vdW-DF-cx predicts that rhombohedral Bi26 S3 Se19 Th1 (R3) has a magnetic moment of 0.0 μB per atom.